DFT results

* tetragonal LiBSe2 (I-42d): PBEsol elastic constant C13 48.14 GPa, elastic constant C33 64.61 GPa, elastic constant C44 43.34 GPa, median energy of the optical transitions 5.754 eV, Poisson's ratio (Hill average) 0.296, longitudinal speed of sound in a polycrystal 4.763 km/s
* HfZn (P4/nmm): PBEsol elastic constant C13 92.34 GPa, elastic constant C33 163.3 GPa, elastic constant C44 78.04 GPa, Poisson's ratio (Hill average) 0.286, longitudinal speed of sound in a polycrystal 4.033 km/s, transverse speed of sound in a polycrystal 2.209 km/s
* TiCr2Pd9 (P4/mmm): PBEsol elastic constant C13 157.5 GPa, elastic constant C33 258.4 GPa, elastic constant C44 117.7 GPa, largest spin moment on one atom 2.869 μB, Poisson's ratio (Hill average) 0.311, longitudinal speed of sound in a polycrystal 5.322 km/s
* rhombohedral LaHAt2 (R3m): r²SCAN+D3(BJ) elastic constant C13 7.07 GPa, elastic constant C33 29.78 GPa, elastic constant C44 6.55 GPa, Poisson's ratio (Hill average) 0.249
* tetragonal AlZn2AgTe4 (I-42m): r2SCAN elastic constant C13 40.06 GPa, elastic constant C33 66.45 GPa, elastic constant C44 28.72 GPa, Poisson's ratio (Hill average) 0.310, longitudinal speed of sound in a polycrystal 3.764 km/s, transverse speed of sound in a polycrystal 1.976 km/s
* trigonal MgCaSrH6 (P3m1): N12 elastic constant C13 26.18 GPa, elastic constant C33 100.4 GPa, elastic constant C44 43.00 GPa, Poisson's ratio (Hill average) 0.171, longitudinal speed of sound in a polycrystal 6.294 km/s, transverse speed of sound in a polycrystal 3.966 km/s
* rhombohedral BiBa2I (R-3m): PBEsol elastic constant C13 15.67 GPa, elastic constant C33 25.33 GPa, elastic constant C44 15.97 GPa, Poisson's ratio (Hill average) 0.263, longitudinal speed of sound in a polycrystal 2.577 km/s, transverse speed of sound in a polycrystal 1.462 km/s
* tetragonal Al4CoIr2 (P4/mmm), at the lattice parameters of Cu2CoAl4: PBEsol elastic constant C13 189.5 GPa, elastic constant C33 286.9 GPa, elastic constant C44 95.05 GPa, largest spin moment on one atom 0.250 μB, Poisson's ratio (Hill average) 0.343, longitudinal speed of sound in a polycrystal 5.820 km/s
* tetragonal Rb2GeBr2I2 (I4/mmm): HSE06 elastic constant C13 5.84 GPa, elastic constant C33 24.46 GPa, elastic constant C44 3.63 GPa, Poisson's ratio (Hill average) 0.293, longitudinal speed of sound in a polycrystal 2.506 km/s, transverse speed of sound in a polycrystal 1.355 km/s
* CaGe2S3 (P-3m1): PBEsol elastic constant C13 48.18 GPa, elastic constant C33 114.2 GPa, elastic constant C44 62.87 GPa, Poisson's ratio (Hill average) 0.228, longitudinal speed of sound in a polycrystal 5.814 km/s, transverse speed of sound in a polycrystal 3.453 km/s
* tetragonal Rb2HCl (P4/mmm): LDA elastic constant C13 4.02 GPa, elastic constant C33 44.04 GPa, elastic constant C44 4.26 GPa, Poisson's ratio (Hill average) 0.288, longitudinal speed of sound in a polycrystal 3.243 km/s, transverse speed of sound in a polycrystal 1.768 km/s
* tetragonal AlIn2ScN4 (P4/mmm): PBEsol elastic constant C13 136.8 GPa, elastic constant C33 324.0 GPa, elastic constant C44 148.3 GPa, Poisson's ratio (Hill average) 0.242, longitudinal speed of sound in a polycrystal 7.517 km/s, transverse speed of sound in a polycrystal 4.388 km/s
* rhombohedral zinc(II) selenide (R3m): optB88-vdW elastic constant C13 42.62 GPa, elastic constant C33 118.6 GPa, elastic constant C44 24.30 GPa, Poisson's ratio (Hill average) 0.327, longitudinal speed of sound in a polycrystal 4.412 km/s, transverse speed of sound in a polycrystal 2.236 km/s; vs lab value: ZnSe (F-43m): longitudinal speed of sound 4.27 km/s (298 K), transverse speed of sound 2.46 km/s; ZnSe (zinc blende, F-43m): Poisson's ratio 0.28
* rhombohedral Al2Co4NiCr (R-3m): r2SCAN elastic constant C13 90.38 GPa, elastic constant C33 427.2 GPa, elastic constant C44 84.01 GPa, largest spin moment on one atom 1.595 μB, Poisson's ratio (Hill average) 0.290, longitudinal speed of sound in a polycrystal 6.735 km/s
* tetragonal Mg2STe (I-42d): r2SCAN elastic constant C13 41.67 GPa, elastic constant C33 60.72 GPa, elastic constant C44 25.77 GPa, Poisson's ratio (Hill average) 0.340, longitudinal speed of sound in a polycrystal 4.760 km/s, transverse speed of sound in a polycrystal 2.344 km/s
* rhombohedral NbLi3SeTe3 (R3m): PBEsol elastic constant C13 7.88 GPa, elastic constant C33 13.05 GPa, elastic constant C44 7.64 GPa, Poisson's ratio (Hill average) 0.304, longitudinal speed of sound in a polycrystal 1.930 km/s, transverse speed of sound in a polycrystal 1.024 km/s
* rhombohedral MgCdSeTe (R3m): LDA elastic constant C13 35.59 GPa, elastic constant C33 74.91 GPa, elastic constant C44 10.83 GPa, Poisson's ratio (Hill average) 0.376, longitudinal speed of sound in a polycrystal 3.749 km/s, transverse speed of sound in a polycrystal 1.671 km/s
* hexagonal Cu6PtCo (P-6m2), at the lattice parameters of CoPtNi6: r2SCAN elastic constant C13 157.6 GPa, elastic constant C33 390.4 GPa, elastic constant C44 54.88 GPa, largest spin moment on one atom 1.859 μB, Poisson's ratio (Hill average) 0.376, longitudinal speed of sound in a polycrystal 5.305 km/s
* YIrP (P-6m2): vdW-DF3-opt1 elastic constant C13 99.75 GPa, elastic constant C33 141.5 GPa, elastic constant C44 55.80 GPa, Poisson's ratio (Hill average) 0.344, longitudinal speed of sound in a polycrystal 4.755 km/s, transverse speed of sound in a polycrystal 2.318 km/s
* tetragonal ZnPtY2 (P4/mmm): PBEsol elastic constant C13 61.93 GPa, elastic constant C33 117.6 GPa, elastic constant C44 41.58 GPa, Poisson's ratio (Hill average) 0.304, longitudinal speed of sound in a polycrystal 4.028 km/s, transverse speed of sound in a polycrystal 2.137 km/s
* rhombohedral AgLi3Cl4 (R3m): WC elastic constant C13 24.44 GPa, elastic constant C33 45.66 GPa, elastic constant C44 3.57 GPa, Poisson's ratio (Hill average) 0.426, longitudinal speed of sound in a polycrystal 3.576 km/s, transverse speed of sound in a polycrystal 1.281 km/s
* tetragonal AgMn2Sc3 (P4/mmm): PBEsol elastic constant C13 72.49 GPa, elastic constant C33 101.9 GPa, elastic constant C44 53.10 GPa, largest spin moment on one atom 1.945 μB, Poisson's ratio (Hill average) 0.312, longitudinal speed of sound in a polycrystal 4.872 km/s
* Ni8Al (I4/mmm): PBEsol elastic constant C13 178.6 GPa, elastic constant C33 297.4 GPa, elastic constant C44 142.9 GPa, largest spin moment on one atom 0.413 μB, Poisson's ratio (Hill average) 0.301, longitudinal speed of sound in a polycrystal 6.381 km/s
* tetragonal GaZnCo2Ir2Ti2 (P-4m2): PBEsol elastic constant C13 210.6 GPa, elastic constant C33 250.2 GPa, elastic constant C44 117.3 GPa, largest spin moment on one atom 0.579 μB, Poisson's ratio (Hill average) 0.389, longitudinal speed of sound in a polycrystal 5.027 km/s